Within r2SCAN meta-GGA, Mn dissolved in tantalum silicide (TaSi<sub>2</sub>) (space group P6<sub>2</sub>22) (chemical potentials bounded by the elemental phases or spontaneous vacancy formation, competing compounds not considered) (remark: not checked against measurements) is found to have an equilibrium activation energy of diffusion as an interstitial, from its most stable site (Ta-rich) of 4.40 eV and an equilibrium activation energy of diffusion as an interstitial, from its most stable site (Si-rich) of 4.38 eV.
Within PBEsol on r2SCAN geometries, W dissolved in titanium silicide (Ti<sub>5</sub>Si<sub>3</sub>) (space group P6<sub>3</sub>/mcm) (chemical potentials bounded by the elemental phases or spontaneous vacancy formation, competing compounds not considered) (remark: not checked against measurements) is found to have an equilibrium activation energy of diffusion as an interstitial, from its most stable site (Ti-rich) of 3.20 eV and an equilibrium activation energy of diffusion as an interstitial, from its most stable site (Si-rich) of 4.55 eV.
Co dissolved in titanium silicide (TiSi<sub>2</sub>) (space group Fddd) (chemical potentials bounded by the elemental phases or spontaneous vacancy formation, competing compounds not considered) was studied in RPBE on r2SCAN geometries (remark: not checked against measurements), where its equilibrium activation energy of diffusion as an interstitial, from its most stable site (Ti-rich) equals 2.01 eV and its equilibrium activation energy of diffusion as an interstitial, from its most stable site (Si-rich) equals 2.40 eV.
Dissolved Au in NiSi (space group Pnma) (rich limits set by the pure elements or spontaneous vacancies, ignoring other compounds) was studied in r2SCAN meta-GGA (remark: not checked against measurements), where its equilibrium activation energy of diffusion as an interstitial, from its most stable site (Ni-rich) equals 4.06 eV and its equilibrium activation energy of diffusion as an interstitial, from its most stable site (Si-rich) equals 3.81 eV.
Mo dissolved in titanium nitride (Ti<sub>2</sub>N) (space group P4<sub>2</sub>/mnm) (chemical potentials bounded by the elemental phases or spontaneous vacancy formation, competing compounds not considered) was studied in PBEsol on r2SCAN geometries (remark: not checked against measurements; a lower, disordered structure isn't counted; this route is in doubt), where its equilibrium activation energy of diffusion as an interstitial, from its most stable site (Ti-rich) equals 4.99 eV and its equilibrium activation energy of diffusion as an interstitial, from its most stable site (N-rich) equals 7.20 eV.
Within optB86b-vdW on r2SCAN geometries, Si dissolved in Ti (space group P6<sub>3</sub>/mmc) (remark: the same calculation in r2SCAN missed its lab check) is found to have an equilibrium activation energy of diffusion as an interstitial, from its most stable site of 2.54 eV.
W dissolved in titanium nitride (TiN) (space group Fm-3m) (chemical potentials bounded by the elemental phases or spontaneous vacancy formation, competing compounds not considered) was studied in r2SCAN meta-GGA (remark: not checked against measurements), where its equilibrium activation energy of diffusion as an interstitial, from its most stable site (Ti-rich) equals 10.20 eV and its equilibrium activation energy of diffusion as an interstitial, from its most stable site (N-rich) equals 12.41 eV.
Ti dissolved in zirconium nitride (ZrN) (space group Fm-3m) (chemical potentials bounded by the elemental phases or spontaneous vacancy formation, competing compounds not considered) was studied in optB86b-vdW on r2SCAN geometries (remark: not checked against measurements), where its equilibrium activation energy of diffusion as an interstitial, from its most stable site (Zr-rich) equals 8.64 eV and its equilibrium activation energy of diffusion as an interstitial, from its most stable site (N-rich) equals 11.46 eV.
Within r2SCAN meta-GGA, Cu dissolved in vanadium nitride (VN) (space group P-6m2) (chemical potentials bounded by the elemental phases or spontaneous vacancy formation, competing compounds not considered) (remark: not checked against measurements) is found to have an equilibrium activation energy of diffusion as an interstitial, from its most stable site (V-rich) of 6.84 eV and an equilibrium activation energy of diffusion as an interstitial, from its most stable site (N-rich) of 9.55 eV.
Within r2SCAN meta-GGA, Au dissolved in tungsten silicide (WSi<sub>2</sub>) (space group I4/mmm) (chemical potentials bounded by the elemental phases or spontaneous vacancy formation, competing compounds not considered) (remark: not checked against measurements; may not be converged with the cell's size; this route is in doubt) is found to have an equilibrium activation energy of diffusion as an interstitial, from its most stable site (W-rich) of 5.89 eV and an equilibrium activation energy of diffusion as an interstitial, from its most stable site (Si-rich) of 5.42 eV.
Within r2SCAN meta-GGA, dissolved Al in TaN (space group P-6m2) (rich limits set by the pure elements or spontaneous vacancies, ignoring other compounds) (remark: not checked against measurements) is found to have an equilibrium activation energy of diffusion as an interstitial, from its most stable site (Ta-rich) of 9.66 eV and an equilibrium activation energy of diffusion as an interstitial, from its most stable site (N-rich) of 12.32 eV.